First-principles data

[DFT-r2SCAN] low-density a-InGaZnO4 (ρ = 4.75 g/cm³), O atom (bonded to 2 Ga and 1 Zn; 3.53 Å from the defect) at an O vacancy (charge +2; the missing O was bonded to 1 In and 2 Ga; nearest metals In at 2.0 Å, Ga at 2.7 Å, Ga at 3.0 Å, Ga at 3.2 Å and Ga at 3.7 Å) (remark: such values missed their lab check; a learned potential made the glass; includes a lasting rearrangement of the glass): C_Q(¹⁷O) = 4.16 MHz, quadrupolar asymmetry parameter ηQ = 0.70